Crystal & Case & Method & Remark & Initial-state contribution to the O 1s binding energy shift from the average over O atoms in the defect-free film [eV] & O 1s binding energy shift without final-state effects, relative to the same atom in the absence of the defect [eV] \\
\hline
low-density a-InGaZnO4 (ρ = 5.53 g/cm³) & O atom (bonded to 1 In and 2 Zn; 3.01 Å from the defect) at two interstitial H from a split H2 (charge 0; as one H on metal and a hydroxyl; the metals nearest to either H are Zn at 1.6 Å, Ga at 2.4 Å, Zn at 2.5 Å, Ga at 2.6 Å and Zn at 2.7 Å) & DFT (r2SCAN) & not checked against measurements; a learned potential made the glass; with the core hole its sign may differ & -0.61 & -0.66 \\
amorphous Ga-Zn oxide (Ga:Zn = 5:1) & O atom (neighbours Ga at 1.86 Å (which has 4 O), Ga at 1.89 Å (3 O), Ga at 2.15 Å (5 O); 3.18 Å from the defect) at an O vacancy holding one H (charge -1; as H on metal; the missing O was bonded to 3 Ga and 1 Zn; nearest metals Ga at 1.6 Å, Ga at 1.7 Å, Ga at 2.3 Å, Zn at 2.6 Å and Ga at 3.4 Å) & DFT (r2SCAN) & not checked against measurements; a learned potential made the glass; metals trap two of the electrons; without the cell's charged background, about 0.2 eV higher per unit of positive charge; with the core hole its sign may differ & -0.68 & -0.42 \\